DFT results

formula, symmetry, system, functional, remark, result
amorphous phase of GeO2, -, "reaction Ge-O + HCl → Ge-Cl + H-O of one molecule with one Ge-O bond, at one 1.75 Å bond picked as typical, with the attacked Ge bonded to 4 O, and the leaving O to 2 Ge at an angle of 126° to the bond", transition-state theory on r²SCAN+rVV10, not checked against measurements; a learned potential made the glass; the highest of 2 saddles; no tunnelling or back reaction, "base-10 logarithm of the ZPE-inclusive rate prefactor in s⁻¹ at 25 °C 12.4; log10 of the reaction rate constant k in s⁻¹ at 400 °C, starting from the molecular precursor state beside the bond 4.6; log₁₀ k_eff (effective rate per bond in s⁻¹, equilibrium with 1 bar gas, 400 °C) 0.1; base-10 logarithm of the ZPE-inclusive rate prefactor in s⁻¹ at 400 °C 12.2; log10 of the reaction rate constant k in s⁻¹ at 900 °C, starting from the molecular precursor state beside the bond 7.7; log₁₀ k_eff (effective rate per bond in s⁻¹, equilibrium with 1 bar gas, 900 °C) 2.4"
"monoclinic P21/c polymorph of HfO2 doped with lanthanum (12.5% of metal sites, each cation plane normal to the polar phase's b axis filled before the adjacent one is started) and compensated by oxygen vacancies (3.12% of oxygen sites)", -, "stress-free, Hf28La4O62 cell", r²SCAN+rVV10, -, mean static k value at fixed strain 19.4; smallest principal component of the clamped static dielectric tensor 16.7; intermediate principal value of the clamped static dielectric tensor 19.8; largest principal static dielectric constant at fixed strain 21.5
HI* → H* + I* on Br-precovered Mo(110) (6.2 Br/nm²), -, 1.12 nm² cell, harmonic transition-state theory on optB88-vdW//rev-vdW-DF2, the same calculation in rev-vdW-DF2 missed its lab check on clean surfaces' barriers; the saddle is mainly another motion than the bond's breaking, "log10 of the forward rate constant in s⁻¹ at 200 °C 12.2; log10 of the forward rate constant in s⁻¹ at 300 °C 12.4; log10 of the forward rate constant in s⁻¹ at 400 °C 12.5; log10 of the site-normalized backward rate constant in s⁻¹ at unit coverages, 300 °C -5.8"
Ga-doped BaZrO3 perovskite with 1 Ga on Zr sites and 1 interstitial hydrogen per 8 f.u., -, "lowest arrangement found, stress-free, space group Pm", HSE06 on r²SCAN+rVV10 geometries, not checked against measurements; its symmetry isn't settled, calculated electronic band gap 4.70 eV
the reaction CHCHCHCHCC* → CCHCHCHCC* + H* on Rh(100), -, -, r²SCAN+rVV10//rev-vdW-DF2, the same calculation in rev-vdW-DF2 missed its lab check, transition-state energy relative to the adsorbed reactant 0.61 eV
the gas-phase dissociative electron attachment e⁻ + MoO2(NH2)(iPr-amd) → MoO2(iPr-amd) + NH2⁻, -, "iPr-amd: N,N'-diisopropylacetamidinato", r²SCAN-D4//ωB97X-D3(BJ), not checked against measurements, thermodynamic threshold energy at 0 K 2.27 eV
"C_Si associated with H near the interface between SiO2 and Si(001), model 3", -, 3.6 Å into the Si from interface 1, HSE, one site in one model, "integrated spin density in charge state 0 1 μB; maximum Hirshfeld spin moment on a single atom (Si), charge state 0 0.49 μB"
theta-Al2O3, C2/m, "S on O's site next to a vacancy of O, in the lowest form on its migration path", HSE, a rival form or path lies close; not checked against measurements, "relaxation volume for q = +2, E_F at the VBM 15.9 Å3; defect relaxation volume in charge state +2 at E_F = E_CBM 30.4 Å3"
monoclinic HfO2, -, "N-vacancy pair (N_O–V_O), on the O site with 4 Hf neighbours at a mean 2.20 Å and the O site with 4 Hf neighbours at a mean 2.20 Å, net spin 1 μB at charge 0 and 0 μB at charge -1, in a metastable form at charge 0", DD-r²SCAN, the host also self-traps holes; such values missed their lab check, "vertical PL energy, valence band hole captured by the defect at q = -1 3.51 eV; vertical absorption energy for exciting a valence band electron to the defect at charge 0 5.47 eV"
"brookite TiO2(001) (Pbca, free-standing slab, 6 cation layers)", -, "indexed on a 9.2 × 5.4 × 5.1 Å cell, with 1 × (O replaced by 2 Cl) on each face per 50 Å² cell", r²SCAN on r²SCAN+rVV10 geometries, not checked against measurements; these methods wrongly put other TiO2 phases below rutile, ΔE_f with respect to the bulk rutile (P42/mnm) phase and free HCl and H2O at 0 K 125.4 meV per cation; bulk energy of the corresponding polymorph with respect to rutile (P42/mnm) -28.7 meV per cation
ferroelectric Pca2_1 Hf0.5Zr0.5O2(001) film sandwiched between Ti-terminated TiN(111) electrodes under short-circuit conditions, -, "8 cation planes thick, ordered alloy, rock-salt TiN strained to fit the film, abrupt single-domain model, polarization counted from cubic fluorite, with Y in place of all the outermost cations and 1/2 O removed for each outermost cation at its top interface, at the top electrode", spin-polarized r²SCAN+rVV10 on geometries relaxed without spin, the same calculation in r2SCAN+rVV10 missed its lab check; includes any change in the interface's bonding, electron barrier change ΔΦ_n upon polarization switching (away from the electrode minus toward it) 1.31 eV
β-Si3N4(0001) with F and NH coverages of 6.0 and 6.0 nm⁻², -, "one impact of a neutral 25 eV Ar atom, incident along the normal, aimed at a point 0.1 Å from the highest Si atom, on a line that passes 0.93 Å from F 1.1 Å above the top and 0.10 Å from Si 0.1 Å below the top, slab at 0 K", r²SCAN molecular dynamics, "one trajectory, not a mean", "maximum depth d_max of Ar below the topmost host atom (negative above it) -1.22 Å; distance of closest approach between the projectile and any F atom 1.68 Å; distance of closest approach between the projectile and any H atom 2.07 Å; distance of closest approach between the projectile and any N atom 2.08 Å; distance of closest approach between the projectile and any Si atom 1.80 Å; maximum recoil energy E_r,max of Si slab atoms 1.92 eV"
AlF3, -, "recoil event initiated on the fluorine sublattice, α-AlF3 structure, bonded to 2 Al, 176-atom cell at 0 K, kicked along [0.76 0.24 -1 0.91], 28° from pointing at a bonded neighbour, on a line that passes 0.7 Å from the F atom 5.0 Å ahead, one trajectory after a recoil of 46.9 eV", r²SCAN molecular dynamics, -, distance of the primary knock-on atom (PKA) from its initial position at 30.23 fs 2.35 Å; distance of the primary knock-on atom (PKA) from its initial position at 45.3 fs 2.97 Å; distance of the primary knock-on atom (PKA) from its initial position at 68.39 fs 3.39 Å; distance of the primary knock-on atom (PKA) from its initial position at 101.51 fs 3.63 Å; distance of the primary knock-on atom (PKA) from its initial position at 152.03 fs 3.66 Å; distance of the primary knock-on atom (PKA) from its initial position at 228.01 fs 4.22 Å
gas-phase dissociative ionization e⁻ + NbF5(NHMe2) → NbF5 + HNMe2⁺ + 2 e⁻, -, -, B2GP-PLYP-D3(BJ)//ωB97X-D3(BJ), not checked against measurements, thermodynamic threshold energy at 0 K 9.62 eV
cubic Y2O3, "Ia-3, cubic", "migration of the Si interstitial, path: the lowest for long-range travel, charge 0", GGA-PBEsol, a rival form or path lies close; not checked against measurements, "lowest eigenvalue of the saddle-point elastic dipole tensor relative to the orientation-averaged ground state (positive for lattice expansion) -4.8 eV; middle eigenvalue of ΔP = P_saddle − ⟨P_ground state⟩, with ⟨ ⟩ the average over orientations (positive for lattice expansion) 1.5 eV; largest principal value of the saddle-point elastic dipole tensor relative to the orientationally averaged ground-state dipole tensor (positive for lattice expansion) 3.9 eV"
"bare Si(111), with adatoms and rest atoms (2×2)", -, "C atom (bonded to 2 C and O) of intact adsorbed acetylacetone (enol), coverage 0.65 per nm²", HSE06 ΔSCF on r²SCAN+rVV10 geometries, "the real surface's full reconstruction is left out; at best metastable, as a reacted form is lower; less sure, as electrons probably drifted into a level that the hole pulls down", binding energy E_b of the carbon 1s level with respect to the vacuum level of the surface without adsorbates (calibrated to one measured line) 290.75 eV